Simulation summary

BaZnGa2Al in I-4m2, neutral O interstitial, 25-atom cell, from the pure elements / r²SCAN / defect formation energy: -3.2 eV
NbWMo2Si8 in I4/mmm, neutral Mo vacancy, 24-atom cell, from the pure elements / MS2 (remark: doubtful: it includes the strain energy of another functional's geometry) / defect formation energy: 4.4 eV
Ba9In4 in P-1, neutral In vacancy, 26-atom cell, In-rich / HSE06 (remark: doubtful: it includes the strain energy of another functional's geometry) / defect formation energy: 1.1 eV
orthorhombic Cu5Zn6 in Immm, #71, neutral zinc-on-copper antisite defect (site 2 of 3), 33-atom cell, Cu-rich / PBEsol / defect formation energy: 0.4 eV
CrNi14Cu in P4/mmm, neutral Ni vacancy (site 1 of 5), 32-atom cell, from the pure elements / r²SCAN+rVV10 / defect formation energy: 1.8 eV
trigonal ordered Hf0.5Zr1.5N in P-3m1, #164, neutral zirconium-on-hafnium antisite defect, 36-atom cell, from the pure elements / PET-OMAD-S (machine-learned potential) / defect formation energy: 0.0 eV
orthorhombic N4Ta2Zr in Cmcm, #63, neutral tantalum-on-zirconium antisite defect, 42-atom cell, from the pure elements / HSE06 (remark: doubtful: it includes the strain energy of another functional's geometry) / defect formation energy: 1.7 eV
tetragonal BaFeP in P4/nmm, #129, neutral missing iron atom, 24-atom cell, from the pure elements / SevenNet-0 (machine-learned potential) (remark: doubtful: it relaxed to a cell whose proportions differ from the given one's by over 8%) / defect formation energy: 0.4 eV
tetragonal CoIn5Yb in P4/mmm, #123, neutral missing ytterbium atom, 28-atom cell, from the pure elements / HSE06 (remark: doubtful: it includes the strain energy of another functional's geometry) / defect formation energy: 2.0 eV
AuAgBiSe3 in P21/m, neutral Au-on-Bi antisite, 24-atom cell, from the pure elements / r²SCAN / defect formation energy: 1.5 eV
tetragonal AgBiLa2 in P4/mmm, #123, neutral silver-on-bismuth antisite defect, 32-atom cell, from the pure elements / r²SCAN+SOC (remark: doubtful: it includes the strain energy of another functional's geometry) / defect formation energy: 1.8 eV
SrPd2ZnGa in I-4m2, neutral Pd vacancy, 25-atom cell, from the pure elements / OFR2 (remark: doubtful: it includes the strain energy of another functional's geometry) / defect formation energy: 1.5 eV
Pt3Ag2 in R-3m, neutral Ag vacancy, 35-atom cell, Pt-rich / r²SCAN+D3(BJ)+SOC (remark: doubtful: it includes the strain energy of another functional's geometry) / defect formation energy: 1.2 eV
orthorhombic Nb14PtRu in Cmmm, #65, neutral interstitial hydrogen, 32-atom cell, from the pure elements / r²SCAN+SOC (remark: doubtful: it includes the strain energy of another functional's geometry) / defect formation energy: -0.4 eV
NbMo3S2Se6 in P3m1, neutral Mo vacancy (site 3 of 3), 36-atom cell, from the pure elements / HSE06 (remark: doubtful: it includes the strain energy of another functional's geometry) / defect formation energy: 6.3 eV
tetragonal H4PtRb2 in P42/mnm, #136, neutral missing rubidium atom, 56-atom cell, from the pure elements / r²SCAN+rVV10 / defect formation energy: 4.4 eV
TiTaRu6 in P4/mmm, neutral Ru-on-Ta antisite, 32-atom cell, from the pure elements / r²SCAN / defect formation energy: 0.9 eV
rhombohedral CdMg3O7Zn3 in R3m, #160, neutral missing zinc atom (site 3 of 3), 42-atom cell, from the pure elements / MACE-MPA-0 (machine-learned potential) / defect formation energy: 5.0 eV
rhombohedral B2CrGaO6 in R-3, #148, neutral missing gallium atom, 40-atom cell, from the pure elements / PBEsol / defect formation energy: 5.7 eV
tetragonal AuBa2 in I4/mmm, #139, neutral missing gold atom, 27-atom cell, Ba-rich / r²SCAN / defect formation energy: 0.2 eV
trigonal BaF6InV in P3m1, #156, neutral interstitial barium, 27-atom cell, from the pure elements / WC (remark: doubtful: it includes the strain energy of another functional's geometry) / defect formation energy: -1.5 eV
WC-type ZrSe in P-6m2, neutral O interstitial, 54-atom cell, Se-rich / MACE-MPA-0 (machine-learned potential) / defect formation energy: -3.1 eV
hexagonal NbS8Ta2W in P-6m2, #187, neutral niobium-on-tantalum antisite defect, 36-atom cell, from the pure elements / HSE06+D3(BJ) (remark: doubtful: it includes the strain energy of another functional's geometry) / defect formation energy: 0.1 eV
trigonal Mo3S3Se2Te in P3m1, #156, neutral interstitial tellurium, 36-atom cell, from the pure elements / BEEF-vdW (remark: doubtful: it includes the strain energy of another functional's geometry) / defect formation energy: 3.4 eV